Calculated properties

According to RPBE//rev-vdW-DF2, the splitting of surface-bound NbBr5 into adsorbed NbBr4 and one bromine adatom on the silicon-terminated (10-12) face of NbSi2 precovered with 7.8 chlorine atoms per square nanometer (surface cell area 1.53 nm²) (remark: the layer has a lower arrangement that the search missed; the surface itself rearranges; the layer rearranges into a higher form than its reference, and a lower one may exist; it binds differently on the clean surface) has a transition-state destabilisation relative to the clean surface, both energies referenced to the gas (positive = less stable) of 2.80 eV.
At the rev-vdW-DF2 level, (CH3)2NNH2* → CH3N(CH2)NH2* + H* on Mo(110) precovered with 1.7 C6H6/nm² (surface cell area 1.75 nm²) (remark: this method missed its lab check on clean surfaces' barriers; the clean surface's cell may differ in width) shows a transition-state destabilisation relative to the clean surface, both energies referenced to the gas (positive = less stable) of 0.28 eV.
At the r²SCAN+rVV10//rev-vdW-DF2 level, the WF5–F bond-breaking step WF6* → WF5* + F* on Si-terminated t-WSi2(112) with 3.2 N(CH3)2 nm⁻² preadsorbed (surface cell area 1.24 nm²) (remark: the same calculation in rev-vdW-DF2 missed its lab check on clean surfaces' barriers; the clean surface's value is doubtful; it binds differently on the clean surface) shows a transition-state destabilisation relative to the clean surface, both energies referenced to the gas (positive = less stable) of 0.29 eV.
At the r²SCAN+rVV10//rev-vdW-DF2 level, the reaction Cu(P(CH3)3)(acac)* → Cu(CH3C(O)CHC(CH2)O)(P(CH3)3)* + H* on Al-terminated θ-CuAl2(001) precovered with 15.9 Al per nm² (1.83 nm² cell, acac: acetylacetonate) (remark: the same calculation in rev-vdW-DF2 missed its lab check on clean surfaces' barriers; the surface itself rearranges; the clean surface was searched harder than the layer; it binds differently on the clean surface) shows a transition-state destabilisation relative to the clean surface, both energies referenced to the gas (positive = less stable) of 0.19 eV.
At the r²SCAN+rVV10//rev-vdW-DF2 level, cleavage of Si2H6* to 2 SiH3* on Ni/Si-terminated NiSi(111) at 2.6 PF3 nm⁻² precoverage (surface cell area 1.16 nm²) (remark: the same calculation in rev-vdW-DF2 missed its lab check on clean surfaces' barriers; the surface itself rearranges; the layer rearranges into a higher form than its reference, and a lower one may exist; it binds differently on the clean surface) shows a transition-state destabilisation relative to the clean surface, both energies referenced to the gas (positive = less stable) of 0.28 eV.
At the r²SCAN+rVV10//rev-vdW-DF2 level, the (CH3)3CNH2* → CH3C(CH2)(CH3)NH2* + H* step on the (111) facet of Ir precovered with 1.9 hfac per nm² (1.61 nm² cell, hfac: hexafluoroacetylacetonate) (remark: the same calculation in rev-vdW-DF2 missed its lab check on clean surfaces' barriers; the clean surface's cell may differ in width) shows a transition-state destabilisation relative to the clean surface, both energies referenced to the gas (positive = less stable) of -0.56 eV.
According to optB88-vdW//rev-vdW-DF2, the reaction Ru(hfac)2(CO)2* → Ru(CF3C(O)CC(CF3)O)(hfac)(CO)2* + H* on Ru(0001) precovered with 15.7 Zn per nm² (1.59 nm² cell, hfac: hexafluoroacetylacetonate) (remark: the same calculation in rev-vdW-DF2 missed its lab check on clean surfaces' barriers; the barrier may be too high, as the path starts above the reactants' lowest state; the clean surface was searched harder than the layer; it binds differently on the clean surface) has a transition-state destabilisation relative to the clean surface, both energies referenced to the gas (positive = less stable) of 3.96 eV.
At the optB88-vdW//rev-vdW-DF2 level, the reaction Rh(hfac)(CO)2* → Rh(CF3C(O)CC(CF3)O)(CO)2* + H* on Rh(111) precovered with 11.4 Al per nm² (1.57 nm² cell, hfac: hexafluoroacetylacetonate) (remark: the same calculation in rev-vdW-DF2 missed its lab check on clean surfaces' barriers; the layer has a lower arrangement that the search missed; the surface itself rearranges; the layer rearranges into a higher form than its reference, and a lower one may exist; the search may have missed a lower arrangement of the layer; it binds differently on the clean surface) shows a transition-state destabilisation relative to the clean surface, both energies referenced to the gas (positive = less stable) of -1.36 eV.
According to optB88-vdW//rev-vdW-DF2, the reaction Sc(acac)3* → Sc(acac)2* + acac* on Al/Sc-terminated Al3Sc(111) precovered with 4.9 CH3 per nm² (2.03 nm² cell, acac: acetylacetonate) (remark: the same calculation in rev-vdW-DF2 missed its lab check on clean surfaces' barriers; DFT didn't follow the whole path; it binds differently on the clean surface) has a transition-state destabilisation relative to the clean surface, both energies referenced to the gas (positive = less stable) of 1.69 eV.
According to rev-vdW-DF2, the reaction Ta((CH3)3CN)* → Ta* + (CH3)3CN* on Al-terminated Al3Ta(110) precovered with 17.2 Al per nm² (surface cell area 1.4 nm²) (remark: this method missed its lab check on clean surfaces' barriers; the barrier may be far too high, as the path may not begin at the reactant's lowest pose; the surface itself rearranges; a lower path, on which other bonds change too, may exist; the clean surface was searched harder than the layer; only an estimate, as no saddle converged) has a transition-state destabilisation relative to the clean surface, both energies referenced to the gas (positive = less stable) of 0.98 eV.
At the RPBE//rev-vdW-DF2 level, the transfer of one hydrogen atom from Co(CH2CHCH2)(CO)3* to the surface, leaving Co(CH2CHCH)(CO)3*, on CoSi(100) (Co/Si-terminated, 3.8 preadsorbed CO/nm²) (surface cell area 1.56 nm²) (remark: the clean surface was searched harder than the layer; the clean surface's value is doubtful; the clean surface's cell may differ in width; it binds differently on the clean surface) shows a transition-state destabilisation relative to the clean surface, both energies referenced to the gas (positive = less stable) of 1.14 eV.
At the RPBE//rev-vdW-DF2 level, the reaction Si2Cl6* → 2 SiCl3* on Si-terminated CoSi2(111) precovered with 8.1 Cl per nm² (1.12 nm² cell) (remark: the barrier may be too high, as the path starts above the reactants' lowest state; the layer rearranges into a higher form than its reference, and a lower one may exist; only an estimate, as no saddle converged; the clean surface's value is doubtful; further bonds break past the saddle) shows a transition-state destabilisation relative to the clean surface, both energies referenced to the gas (positive = less stable) of 6.22 eV.